Within HSE06 (relaxed in HSE06), N_O in low-density a-InGaZnO4 (5.24 g/cm³) (original O-site coordination: Ga, Zn and In at 1.83, 1.98 and 2.05 Å, respectively) (remark: a learned potential made the glass; not checked against measurements, and a related check on crystals missed; one site in one model) is found to have a ΔE_rxn of O vacancy filling (½N2 reference, charge 0 → -1, EF = EC, negative when favored) of 0.68 eV.